Simulation summary

With HISS, we obtain for Si on La's site in hexagonal La2O3 (P-3m1) (net spin 1 μB at charge 0 and 0 μB at charge -1, in a metastable form at charge 0) (remark: one charge is never the lowest (negative U); such barriers missed their lab check, and real ones can be far lower) a classical barrier to electron trapping by the defect in charge state 0, from configuration-coordinate curves of 0.01 eV and an E_b (Marcus), electron capture, q = 0 of 0.01 eV.

With rev-vdW-DF2, we obtain for the elementary step Si2Cl6* → SiCl2SiCl3* + Cl* on the Si termination of NbSi2(10-12) at 5.2 nm⁻² Br precoverage (slab area 1.53 × 10⁻¹⁴ cm² per cell) (remark: this method missed its lab check on clean surfaces' barriers; DFT didn't follow the whole path; it binds differently on the clean surface) a transition-state energy relative to that on the clean surface, both referenced to the gas phase of 0.62 eV.

Calculations on the etch step Cl2(g) → Cl (on a further Si) + Cl (on a further Si), with the surface's Si-Si and Si-Si parted, and Si-F formed (the first reaction of Cl2 near the Si-Si back bond of (*Si)SiF3; once the site has reacted with 2 F2) on F-Si(111) surface with each top Si atom singly terminated (simulation box with 1.15 nm² in-plane area) with transition-state theory on RPBE//r2SCAN+rVV10 (remark: r2SCAN+rVV10 missed its lab check on barriers; an adsorbed atom starts beneath the surface; another bond may react more easily) yield a log10(r/s⁻¹) for barrier crossing per vacant site from the gas at 1 Torr and 25 °C of -30.4, a log10(r/s⁻¹) for barrier crossing per vacant site from the gas at 1 Torr and 250 °C of -16.4 and a log10(r/s⁻¹) for barrier crossing per vacant site from the gas at 1 Torr and 600 °C of -8.9.

Calculations on W on Ga's site with added F near the interface of amorphous HfO2 on amorphous InGaZnO4 (2.8 Å into the amorphous InGaZnO4 from interface 1) with HISS (remark: one site in one model; the glass itself may hold the carrier; its depth differs with its charge; not checked against measurements) yield a (+2/+1) charge transition level above the a-InGaZnO4 VBM of 3.45 eV.

Calculations on gaseous As(NMe2)2 (name: bis(dimethylamido)arsenic) with G0W0@ωB97X-D3(BJ)//ωB97X-D3(BJ) (remark: not checked against measurements) yield a binding energy of occupied level 1 counted down from the HOMO, degenerate levels counted once of 6.6 eV, a binding energy of occupied level 2 counted down from the HOMO, degenerate levels counted once of 7.9 eV, a binding energy of occupied level 3 counted down from the HOMO, degenerate levels counted once of 8.4 eV, a binding energy of occupied level 4 counted down from the HOMO, degenerate levels counted once of 9.2 eV, a binding energy of occupied level 5 counted down from the HOMO, degenerate levels counted once of 9.9 eV and a binding energy of occupied level 6 counted down from the HOMO, degenerate levels counted once of 10.6 eV.

With r2SCAN with HSE06 band edges, we obtain for a Na(Pb) center in orthorhombic PbZrO3 (Wyckoff position 4h, coordinated by 8 O at 2.73 Å on average) (remark: a further charge may be stable; this method missed its lab check) a sole stable charge state of -1 e.

Calculations on the gas-phase dissociation TeCl(NEt2)⁺ → TeCl + NEt2⁺ (rearranged) with ωB97M-V//ωB97X-D3(BJ) (remark: not checked against measurements; the ion is at best metastable) yield a dissociation energy at 0 K of -0.67 eV.

Calculations on a C atom (bonded to 2 H and 2 F) of intact adsorbed CH2F2 on (-111)-oriented monoclinic HfO2 after surface hydroxylation (2.3 × 10¹⁴ terminal and 2.3 × 10¹⁴ bridging OH groups/cm²) (coverage 0.76 × 10¹⁴ cm⁻²) with PBEsol ΔSCF on r2SCAN+rVV10 geometries (remark: not checked against measurements; less sure, as electrons probably drifted into a level that the hole pulls down) yield a C 1s core-level shift relative to C bonded to 2 H and 2 F in gas-phase CH2F2 of -1.26 eV.

Calculations on a Ga atom (bonded to 4 O; 3.57 Å from the defect) at an O vacancy holding one H (charge +1; as H on metal; the missing O was bonded to 2 In and 1 Zn; nearest metals In at 2.0 Å, Zn at 2.1 Å, In at 2.1 Å, Zn at 2.9 Å and Ga at 3.6 Å) in amorphous phase of In-Ga-Zn-O with 2:1:2 cation stoichiometry with DFT-r2SCAN (remark: not checked against measurements; a learned potential made the glass; without the cell's charged background, about 0.2 eV higher per unit of positive charge; with the core hole its sign may differ) yield an initial-state ΔBE(Ga 1s) vs. the Ga mean in the defect-free film of 0.26 eV and a Ga 1s binding energy shift in the initial-state approximation, relative to the same atom without the defect of 0.09 eV.

With ωB97X-D3(BJ), we obtain for gaseous Ni(N(CH3)2)(acac) (acac: acetylacetonate) a permanent dipole moment of 1.13 D.

With DFT-r2SCAN, we obtain for an O atom (bonded to 3 Ga; 2.66 Å from the defect) at an O vacancy (charge 0; the missing O was bonded to 3 Ga; nearest metals Ga at 1.7 Å, Ga at 1.7 Å, Ga at 2.1 Å, Ga at 3.1 Å and Ga at 3.2 Å) in Ga2O3 in the amorphous state (remark: such values missed their lab check; a learned potential made the glass; the sign means little, as η is near 1) a ¹⁷O QCC (C_Q) of 4.78 MHz and a quadrupolar asymmetry parameter η_Q of 0.90.

Calculations on vacancy-mediated Rh diffusion in RuSi (Pm-3m) (on the Ru sublattice, in a pair with one Ru vacancy) with PBEsol on r2SCAN geometries (remark: not checked against measurements) yield a binding energy of the solute–vacancy pair (positive values mean binding) of 0.20 eV.